DFT results

* 4H-carborundum [P63mc], Pt(Si) center: r2SCAN, against HSE06's band edges donor energy level below the bottom of the conduction band 1.79 eV, acceptor level position above Ev 1.86 eV
* CO2 [Pa-3], As on O's site: r2SCAN+rVV10, against HSE06's band edges (remark: relaxed again to a volume 8% smaller than its try's) donor energy level below the bottom of the conduction band 5.77 eV, acceptor level position above Ev 6.16 eV, ionization energy of the deepest defect level, measured from the nearer band edge 2.97 eV, defect-related photoluminescence (PL) peak energy 5.20 eV, classical carrier capture barrier ΔEb 6.98 eV
* Ca2Hf3O8 [C2/m], interstitial C: r2SCAN, against HSE06's band edges donor energy level below the bottom of the conduction band 2.33 eV, acceptor level position above Ev 3.79 eV, ionization energy of the deepest defect level, measured from the nearer band edge 2.33 eV
* monoclinic K2Zn2O3 [P21/c], Co(i) center: r2SCAN, against HSE06's band edges donor energy level below the bottom of the conduction band 0.30 eV, ionization energy of the deepest defect level, measured from the nearer band edge 1.54 eV
* zinc-blende CdSe [F-43m], interstitial Zn: a hydrogen-like model (on r2SCAN's band mass) (remark: a hydrogen-like estimate) donor energy level below the bottom of the conduction band 0.02 eV, ionization energy of the deepest defect level, measured from the nearer band edge 0.06 eV
* monoclinic PdGeS3 [C2/m], As(S) center: r2SCAN+rVV10, against HSE06's band edges donor energy level below the bottom of the conduction band 1.56 eV, acceptor level position above Ev 1.65 eV, ionization energy of the deepest defect level, measured from the nearer band edge 0.67 eV
* monoclinic MgCd2Te3 [Cc], C(i) center: r2SCAN+rVV10, against HSE06's band edges donor energy level below the bottom of the conduction band 1.53 eV, acceptor level position above Ev 1.85 eV, ionization energy of the deepest defect level, measured from the nearer band edge 0.62 eV
* orthorhombic Ba5Ge2N6 [P212121], K(Ba) center: r2SCAN, against HSE06's band edges donor energy level below the bottom of the conduction band 1.98 eV, ionization energy of the deepest defect level, measured from the nearer band edge 0.62 eV, dopant acceptor ionisation energy from the valence-band edge 0.62 eV
* tetragonal Bi3O2Se3 [I4/mmm], Zn(i) center: r2SCAN+rVV10, against HSE06's band edges donor energy level below the bottom of the conduction band 0.27 eV, ionization energy of the deepest defect level, measured from the nearer band edge 0.32 eV
* Ca2AgTaO6 [P21/m], W on Ta's site: a hydrogen-like model (on r2SCAN's band mass) (remark: a hydrogen-like estimate) donor energy level below the bottom of the conduction band 0.03 eV, ionization energy of the deepest defect level, measured from the nearer band edge 0.03 eV
* cubic Bi3Al5O12 [Ia-3d], Pd(Bi) center: r2SCAN, against HSE06's band edges donor energy level below the bottom of the conduction band 4.03 eV, acceptor level position above Ev 0.98 eV, ionization energy of the deepest defect level, measured from the nearer band edge 2.04 eV
* triclinic ordered In0.5Ga1.5O3 [P-1], Cu(i) center: a hydrogen-like model (on r2SCAN's band mass) (remark: a hydrogen-like estimate) donor energy level below the bottom of the conduction band 0.03 eV
* orthorhombic TiSnO4 [Cmmm], vanadium incorporated on the Ti sublattice: r2SCAN, against HSE06's band edges donor energy level below the bottom of the conduction band 1.55 eV, depth of the deepest vanadium defect level 1.55 eV, acceptor level position above Ev 2.64 eV
* aluminium nitride, vanadium incorporated on the Al sublattice: r2SCAN, against HSE06's band edges donor energy level below the bottom of the conduction band 2.97 eV, acceptor level position above Ev 4.82 eV, ionization energy of the deepest defect level, measured from the nearer band edge 2.63 eV, defect-related photoluminescence (PL) peak energy 2.22 eV, classical carrier capture barrier ΔEb 1.64 eV
* tetragonal Zn2SnSiP4 [I-4], Al(i) center: a hydrogen-like model (on r2SCAN's band mass) (remark: a hydrogen-like estimate) donor energy level below the bottom of the conduction band 0.04 eV
* monoclinic Al4GeO8 [C2/m], Mg(i) center: r2SCAN, against HSE06's band edges donor energy level below the bottom of the conduction band 1.27 eV, ionization energy of the deepest defect level, measured from the nearer band edge 1.27 eV
* InAl3Sb4 [P-43m], Pd on Al's site: r2SCAN+rVV10, against HSE06's band edges donor energy level below the bottom of the conduction band 1.17 eV, acceptor level position above Ev 0.67 eV, ionization energy of the deepest defect level, measured from the nearer band edge 0.67 eV
* indium monophosphide, Ti(In) center: r2SCAN, against HSE06's band edges donor energy level below the bottom of the conduction band 0.45 eV, ionization energy of the deepest defect level, measured from the nearer band edge 0.45 eV
* low clinoenstatite magnesium metasilicate, Ni(i) center: r2SCAN, against HSE06's band edges donor energy level below the bottom of the conduction band 2.11 eV, ionization energy of the deepest defect level, measured from the nearer band edge 3.16 eV
* Ca3MgO4 [Cmmm], interstitial Br: r2SCAN, against HSE06's band edges donor energy level below the bottom of the conduction band 2.58 eV, acceptor level position above Ev 3.04 eV, ionization energy of the deepest defect level, measured from the nearer band edge 2.58 eV
* Ta2W2O11 [R-3m], Br on O's site: r2SCAN+rVV10, against HSE06's band edges donor energy level below the bottom of the conduction band 0.72 eV, ionization energy of the deepest defect level, measured from the nearer band edge 0.72 eV
* α-zinc molybdenum oxide, Na(i) center: r2SCAN, against HSE06's band edges donor energy level below the bottom of the conduction band 1.28 eV, ionization energy of the deepest defect level, measured from the nearer band edge 1.28 eV
* LiNbO2 [P63/mmc], interstitial Co: r2SCAN, against HSE06's band edges donor energy level below the bottom of the conduction band 0.74 eV, acceptor level position above Ev 1.90 eV, ionization energy of the deepest defect level, measured from the nearer band edge 0.74 eV
* monoclinic Pb3TiO5 [P21], Cr(Ti) center: r2SCAN, against HSE06's band edges donor energy level below the bottom of the conduction band 1.90 eV, acceptor level position above Ev 2.98 eV, ionization energy of the deepest defect level, measured from the nearer band edge 1.66 eV, defect-related photoluminescence (PL) peak energy 1.07 eV, classical carrier capture barrier ΔEb 0.34 eV